According to r²SCAN+rVV10, Re_5 cluster adsorbed on Cu(111) (most stable configuration found, no reaction with the surface) (remark: this method missed its lab check) has a binding energy per atom against isolated adatoms (positive if bound) of 2.30 eV, an energy to detach one atom as an isolated adatom of 2.49 eV, an energy per atom relative to the bulk metal of 2.53 eV, a binding energy per atom against free atoms (positive if bound) of 5.43 eV and an energy to split into adsorbed clusters of 3 and 2 atoms of 3.61 eV.